r2SCAN gives an O atom (bonded to 3 In and 1 Ga; 2.89 Å from the defect) at an O vacancy with one H 2.1 Å away (charge -1; as H on metal; the missing O was bonded to 2 In and 1 Ga; the metals nearest to the vacant site are Ga at 1.6 Å, In at 2.0 Å, In at 2.2 Å, In at 3.7 Å and Ga at 3.7 Å) in amorphous In-Ga mixed oxide with a molar In-to-Ga ratio of 1:1 (remark: such values missed their lab check; a learned potential made the glass; it may ionize in a larger cell; metals trap two of the electrons, and in HSE06 such forms are almost never as stable as charge +1) a C_Q (e²qQ/h) of ¹⁷O of 1.73 MHz and a quadrupolar asymmetry parameter ηQ of 0.65.

LAK on r²SCAN geometries gives an O atom (bonded to 4 In at 2.09 to 2.28 Å) (the lower in coupling of 2 such) in amorphous In-Zn mixed oxide with a molar In-to-Zn ratio of 5:1 (defect-free, melt-quenched sample 5) (remark: such values missed their lab check; a learned potential made the glass) a C_Q (e²qQ/h) of ¹⁷O of 1.35 MHz.

HSE06 on r²SCAN geometries gives an O atom (bonded to 1 In, 1 Ga and 2 Zn; 2.76 Å from the defect) at an O vacancy with one H 2.4 Å away (charge -1; as H on metal; the missing O was bonded to 1 In, 1 Ga and 2 Zn; the metals nearest to the vacant site are Zn at 1.5 Å, Zn at 1.6 Å, In at 2.0 Å, Ga at 3.0 Å and Ga at 3.6 Å) in amorphous phase of In-Ga-Zn-O with 1:1:2 cation stoichiometry (remark: such values missed their lab check; a learned potential made the glass; it may ionize in a larger cell; metals trap two of the electrons, and in HSE06 such forms are almost never as stable as charge +1; includes a lasting rearrangement of the glass) a C_Q (e²qQ/h) of ¹⁷O of 3.43 MHz.

LAK on r²SCAN geometries predicts that an O atom (bonded to 3 In at 2.03 to 2.09 Å) in In2O3 (amorphous) (defect-free, melt-quenched sample 5) (remark: such values missed their lab check; a learned potential made the glass) has a C_Q (e²qQ/h) of ¹⁷O of 4.06 MHz.

LAK on r²SCAN geometries predicts that an O atom (bonded to 2 In and 2 Zn; 3.18 Å from the defect) at an O vacancy holding two H (charge +2; as one H on metal and a hydroxyl; the missing O was bonded to 1 In and 2 Zn; nearest metals Zn at 1.9 Å, Zn at 2.0 Å, In at 2.2 Å, Zn at 2.7 Å and Zn at 3.1 Å) in amorphous phase of In-Ga-Zn-O with 5:1:6 cation stoichiometry (remark: such values missed their lab check; a learned potential made the glass) has a C_Q (e²qQ/h) of ¹⁷O of 1.73 MHz.

LAK on r²SCAN geometries gives an O atom (bonded to 3 In and 1 Ga; 2.96 Å from the defect) at an O vacancy holding one H (charge +1; as H on metal; the missing O was bonded to 4 In; nearest metals In at 2.0 Å, In at 2.2 Å, In at 2.3 Å, In at 2.6 Å and In at 3.6 Å) in amorphous In-Ga mixed oxide with a molar In-to-Ga ratio of 2:1 (remark: such values missed their lab check; a learned potential made the glass) a C_Q (e²qQ/h) of ¹⁷O of 1.99 MHz.

LAK on r²SCAN geometries predicts that an O atom (bonded to 1 In and 2 Ga; 2.77 Å from the defect) at an O vacancy (charge 0; the missing O was bonded to 1 In and 2 Ga; nearest metals Ga at 1.6 Å, Ga at 1.6 Å, In at 2.3 Å, Ga at 3.5 Å and Ga at 3.8 Å) in amorphous phase of In-Ga-Zn-O with 2:3:1 cation stoichiometry (remark: such values missed their lab check; a learned potential made the glass; the sign means little, as η is near 1) has a C_Q (e²qQ/h) of ¹⁷O of 3.79 MHz.

r2SCAN predicts that an O atom (bonded to 1 In and 2 Ga; 2.42 Å from the defect) at an O vacancy (charge +2; the missing O was bonded to 3 In and 1 Ga; nearest metals In at 1.9 Å, In at 2.2 Å, Ga at 2.4 Å, In at 2.6 Å and In at 3.3 Å) in amorphous In-Ga mixed oxide with a molar In-to-Ga ratio of 3:1 (remark: such values missed their lab check; a learned potential made the glass) has a C_Q (e²qQ/h) of ¹⁷O of 3.56 MHz and a quadrupolar asymmetry parameter ηQ of 0.04.

r2SCAN predicts that an O atom (bonded to 1 In and 2 Zn; to 2 In and 2 Zn without the defect; 3.00 Å from the defect) at an O vacancy holding one H (charge +1; as H on metal; the missing O was bonded to 1 Ga and 3 Zn; nearest metals Zn at 1.8 Å, Zn at 2.0 Å, Zn at 2.3 Å, Ga at 2.9 Å and Zn at 3.4 Å) in amorphous phase of In-Ga-Zn-O with 2:1:3 cation stoichiometry (remark: such values missed their lab check; a learned potential made the glass) has a C_Q (e²qQ/h) of ¹⁷O of 2.78 MHz and a quadrupolar asymmetry parameter ηQ of 0.03.

LAK on r²SCAN geometries predicts that an O atom (bonded to 1 Ga and 2 Zn at 1.81 to 1.95 Å) in amorphous Ga-Zn mixed oxide with a molar Ga-to-Zn ratio of 2:1 (defect-free, melt-quenched sample 5) (remark: such values missed their lab check; a learned potential made the glass) has a C_Q (e²qQ/h) of ¹⁷O of 4.19 MHz.

HSE06 on r²SCAN geometries predicts that an O atom (bonded to 2 In and 2 Zn; 3.59 Å from the defect) at interstitial H (charge -1; as H on metal; nearest metals Zn at 1.6 Å, In at 2.2 Å, Zn at 2.6 Å, Ga at 2.7 Å and Ga at 3.1 Å) in amorphous In-Ga-Zn oxide (In:Ga:Zn = 1:3:6) (remark: such values missed their lab check; a learned potential made the glass; usually not the lowest form at this charge; includes a lasting rearrangement of the glass) has a C_Q (e²qQ/h) of ¹⁷O of -3.49 MHz.

LAK on r²SCAN geometries gives an O atom (bonded to 3 In and 1 Zn at 1.90 to 2.47 Å) in amorphous phase of In-Ga-Zn-O with 1:3:2 cation stoichiometry (defect-free, melt-quenched sample 6) (remark: such values missed their lab check; a learned potential made the glass) a C_Q (e²qQ/h) of ¹⁷O of -2.14 MHz.

HSE06 on r²SCAN geometries predicts that an O atom (bonded to 4 Zn; 2.97 Å from the defect) at interstitial H (charge +1; as a hydroxyl; nearest metals Zn at 2.5 Å, In at 2.6 Å, Zn at 2.6 Å, Zn at 2.6 Å and In at 3.0 Å) in amorphous In-Zn mixed oxide with a molar In-to-Zn ratio of 1:2 (remark: such values missed their lab check; a learned potential made the glass; includes a lasting rearrangement of the glass) has a C_Q (e²qQ/h) of ¹⁷O of 1.25 MHz.

r2SCAN gives an O atom (bonded to 2 In and 2 Ga; 3.36 Å from the defect) at an O vacancy (charge +2; the missing O was bonded to 1 In and 2 Ga; nearest metals Ga at 2.4 Å, In at 2.5 Å, Ga at 2.5 Å, In at 3.1 Å and Ga at 3.6 Å) in amorphous In-Ga oxide (In:Ga = 1:2) (remark: such values missed their lab check; a learned potential made the glass; includes a lasting rearrangement of the glass) a C_Q (e²qQ/h) of ¹⁷O of 3.46 MHz and a quadrupolar asymmetry parameter ηQ of 0.56.

LAK on r²SCAN geometries predicts that an O atom (bonded to 1 In and 2 Ga at 1.81 to 2.11 Å) in amorphous phase of In-Ga-Zn-O with 3:1:1 cation stoichiometry (defect-free, melt-quenched sample 6) (remark: such values missed their lab check; a learned potential made the glass) has a C_Q (e²qQ/h) of ¹⁷O of 5.05 MHz.

LAK on r²SCAN geometries gives an O atom (bonded to 3 In at 2.06 to 2.15 Å) in amorphous phase of In-Ga-Zn-O with 10:1:1 cation stoichiometry (defect-free, melt-quenched sample 5) (remark: such values missed their lab check; a learned potential made the glass) a C_Q (e²qQ/h) of ¹⁷O of 4.99 MHz.

r2SCAN gives an O atom (bonded to 3 Ga; to 1 In and 2 Ga without the defect; 1.63 Å from the defect) at an O vacancy (charge +2; the missing O was bonded to 3 Ga; nearest metals Ga at 1.7 Å, Ga at 2.3 Å, Ga at 2.3 Å, Ga at 3.4 Å and Ga at 3.6 Å) in amorphous phase of In-Ga-Zn-O with 1:4:1 cation stoichiometry (remark: such values missed their lab check; a learned potential made the glass) a C_Q (e²qQ/h) of ¹⁷O of 6.04 MHz and a quadrupolar asymmetry parameter ηQ of 0.25.

LAK on r²SCAN geometries gives an O atom (bonded to 3 In and 1 Zn at 1.97 to 2.36 Å) in amorphous In-Zn oxide (In:Zn = 1:3) (defect-free, quenched sample 7) (remark: such values missed their lab check; a learned potential made the glass) a C_Q (e²qQ/h) of ¹⁷O of 3.87 MHz.

r2SCAN predicts that an O atom (bonded to 1 Ga and 3 Zn; 2.56 Å from the defect) at an O vacancy holding two H (charge +2; as one H on metal and a hydroxyl; the missing O was bonded to 1 Ga and 3 Zn; nearest metals Ga at 1.7 Å, Zn at 2.1 Å, Zn at 2.1 Å, Zn at 2.3 Å and Zn at 3.4 Å) in amorphous Ga-Zn mixed oxide with a molar Ga-to-Zn ratio of 1:5 (remark: such values missed their lab check; a learned potential made the glass) has a C_Q (e²qQ/h) of ¹⁷O of -2.80 MHz and a quadrupolar asymmetry parameter ηQ of 0.86.

r2SCAN gives an O atom (of a hydroxyl; neighbours Zn at 2.08 Å (which has 5 O), In at 2.16 Å (6 O); H at 0.976 Å; 0.98 Å from the defect) at interstitial H (charge +1; as a hydroxyl; nearest metals In at 2.4 Å, In at 2.4 Å, Ga at 2.4 Å, Zn at 2.6 Å and Zn at 3.2 Å) in amorphous phase of In-Ga-Zn-O with 3:1:2 cation stoichiometry (remark: such values missed their lab check; a learned potential made the glass; the sign means little, as η is near 1) a C_Q (e²qQ/h) of ¹⁷O of 5.92 MHz and a quadrupolar asymmetry parameter ηQ of 0.96.

r²SCAN with semicore states gives an O atom (bonded to 4 In at 2.14 to 2.28 Å) in amorphous In-Zn oxide (In:Zn = 2:1) (defect-free, quenched sample 6) (remark: such values missed their lab check; a learned potential made the glass) a C_Q (e²qQ/h) of ¹⁷O of -2.65 MHz.

r²SCAN with semicore states gives an O atom (bonded to 2 In and 1 Ga at 1.85 to 2.19 Å) in amorphous In-Ga-Zn oxide (In:Ga:Zn = 3:2:1) (defect-free, quenched sample 5) (remark: such values missed their lab check; a learned potential made the glass) a C_Q (e²qQ/h) of ¹⁷O of 2.76 MHz.

LAK on r²SCAN geometries gives an O atom (bonded to 2 Ga and 1 Zn; 2.89 Å from the defect) at an O vacancy (charge +2; the missing O was bonded to 3 Ga; nearest metals Ga at 2.0 Å, Ga at 2.1 Å, Ga at 2.7 Å, Ga at 2.9 Å and Ga at 3.3 Å) in amorphous Ga-Zn mixed oxide with a molar Ga-to-Zn ratio of 5:1 (remark: such values missed their lab check; a learned potential made the glass; includes a lasting rearrangement of the glass) a C_Q (e²qQ/h) of ¹⁷O of 5.67 MHz.

r²SCAN with semicore states predicts that an O atom (bonded to 1 In and 3 Zn at 1.91 to 2.22 Å) (the higher in coupling of 2 such) in amorphous In-Zn oxide (In:Zn = 1:5) (defect-free, quenched sample 4) (remark: such values missed their lab check; a learned potential made the glass) has a C_Q (e²qQ/h) of ¹⁷O of 3.68 MHz.

HSE06 on r²SCAN geometries predicts that an O atom (bonded to 1 Ga and 2 Zn; 3.60 Å from the defect) at an O vacancy holding one H (charge -1; as H on metal; the missing O was bonded to 3 Ga; nearest metals Ga at 1.7 Å, Ga at 2.0 Å, Ga at 2.2 Å, Ga at 3.0 Å and Zn at 3.3 Å) in amorphous InGaZnO4 (cooled at 3 K/ps) (remark: such values missed their lab check; a learned potential made the glass; metals trap two of the electrons, and in HSE06 such forms are almost never as stable as charge +1) has a C_Q (e²qQ/h) of ¹⁷O of 2.74 MHz.

HSE06 on r²SCAN geometries predicts that an O atom (bonded to 2 Ga and 1 Zn; 3.21 Å from the defect) at an O vacancy holding one H (charge +1; as H on metal; the missing O was bonded to 2 Ga and 1 Zn; nearest metals Zn at 1.9 Å, Ga at 2.0 Å, Ga at 3.1 Å, Zn at 3.3 Å and Zn at 3.5 Å) in amorphous Ga-Zn mixed oxide with a molar Ga-to-Zn ratio of 1:1 (remark: such values missed their lab check; a learned potential made the glass) has a C_Q (e²qQ/h) of ¹⁷O of 5.89 MHz.

HSE06 on r²SCAN geometries predicts that an O atom (bonded to 2 In and 2 Zn; 3.42 Å from the defect) at an O vacancy holding one H (charge +1; as H on metal; the missing O was bonded to 1 In, 1 Ga and 2 Zn; nearest metals Ga at 1.8 Å, Zn at 2.0 Å, In at 2.5 Å, Zn at 2.6 Å and Ga at 3.2 Å) in amorphous phase of In-Ga-Zn-O with 1:1:4 cation stoichiometry (remark: such values missed their lab check; a learned potential made the glass) has a C_Q (e²qQ/h) of ¹⁷O of 3.31 MHz.

LAK on r²SCAN geometries gives an O atom (bonded to 3 Ga; 3.89 Å from the defect) at an O vacancy (charge +2; the missing O was bonded to 3 Ga; nearest metals Ga at 1.9 Å, Ga at 2.4 Å, Ga at 2.7 Å, Ga at 3.0 Å and Ga at 3.2 Å) in Ga2O3 (amorphous) (remark: such values missed their lab check; a learned potential made the glass) a C_Q (e²qQ/h) of ¹⁷O of 5.74 MHz.

r²SCAN with semicore states predicts that an O atom (bonded to 1 In and 3 Zn at 1.93 to 2.19 Å) in amorphous In-Zn mixed oxide with a molar In-to-Zn ratio of 1:1 (defect-free, melt-quenched sample 5) (remark: such values missed their lab check; a learned potential made the glass) has a C_Q (e²qQ/h) of ¹⁷O of 2.40 MHz.

HSE06 on r²SCAN geometries gives an O atom (bonded to 3 Ga; 3.40 Å from the defect) at interstitial H (charge +1; as a hydroxyl; nearest metals Ga at 2.3 Å, Ga at 2.5 Å, Ga at 2.7 Å, In at 2.9 Å and In at 3.1 Å) in amorphous In-Ga oxide (In:Ga = 1:5) (remark: such values missed their lab check; a learned potential made the glass) a C_Q (e²qQ/h) of ¹⁷O of 6.46 MHz.